First-principles data

rhombohedral GaAl3BP5 (R3m) was studied in PET-MAD-S 1.6 (machine-learned potential), where its bulk modulus B_0 equals 89 GPa.
Within EAM (force field), tetragonal Co4NiAl5 (P4/mmm) is found to have a bulk modulus B_0 of 124 GPa.
Within DFT (PBEsol), tetragonal MgAg2Sn (P4/mmm) is found to have a bulk modulus B_0 of 80 GPa.
Within DFT (PBEsol), AlNbO4 (P2/c) is found to have a bulk modulus B_0 of 211 GPa.
tetragonal MnSn2 (P4/mmm) was studied in DFT (PBEsol) (remark: not the ground state), where its bulk modulus B_0 equals 61 GPa.
cubic MgSr (Pm-3m) was studied in DFT (PBEsol), where its bulk modulus B_0 equals 21 GPa.
trigonal BaMoPO6 (P312) was studied in DFT (PBEsol), where its bulk modulus B_0 equals 115 GPa.
tetragonal Y3ZnN (P4/mmm) was studied in SevenNet-0 (machine-learned potential), where its bulk modulus B_0 equals 62 GPa.